Simulation summary

formula  symmetry  method  remark  result
Cu3Sc2AlO6  C2/m  r2SCAN meta-GGA  doubtful  effective mass of electrons 1.02 m₀
CaPt2SiGe  I4mm  DFT (PBEsol)  -  softest optical mode frequency at q = 0 (negative if unstable) 61.38 1/cm
Ti6AlSn  P4/mmm  optB88-vdW  -  near-Fermi-level density of states (DOS, window half-width ≈ 0.2 eV) 1.146 states/eV per atom
VMoP2  Imm2  PET-MAD-S 1.6 (machine-learned potential)  without LO-TO splitting  top zone-centre optical mode 411 1/cm
NiLuZn  P-62m  AM05  doubtful: it includes the strain energy of another functional's geometry  formation energy per atom -0.29 eV per atom
PbGaAlO4  P4/nbm  HSE06 hybrid DFT  -  theoretical density 5.897 g cm⁻³; mean distance to the closest neighbouring atom 1.917 Å; lattice parameter a 6.371 Å; c lattice constant 5.105 Å; average of the 2 shortest interatomic distances from the O site 1.823 Å
In3Al2GaSb6  P31m  HSE06 hybrid DFT  -  volume per atom 32.0 Å3/atom
scandium orthoaluminate (ScAlO3)  Pmn21  SevenNet-0 (machine-learned potential)  -  formation energy per atom -3.10 eV per atom
Mn2FeZn  F-43m  DFT (PBEsol)  doubtful  near-Fermi-level density of states (DOS, window half-width ≈ 0.2 eV) 0.971 states/eV per atom; mean carrier speed at the Fermi energy 1.445 10⁵ m/s; G_VRH 59.27 GPa; VRH Young's modulus 158.6 GPa; stiffness matrix element C11 187.1 GPa; stiffness matrix element C12 150.8 GPa
Ag2GeTe2S  Cmc21  HSEsol  -  volume per atom 26.9 Å3/atom
HfRuSn  F-43m  DFT (PBEsol)  -  volume per atom 20.6 Å3/atom
LiBS2  I-42d  SevenNet-0+D3(BJ) (machine-learned potential)  -  stiffness matrix element C44 33.47 GPa; Hill-averaged Poisson ratio 0.351; polycrystalline longitudinal sound velocity 6.301 km s⁻¹; isotropic aggregate VS 3.019 km s⁻¹; θD from the mean sound velocity 413.6 K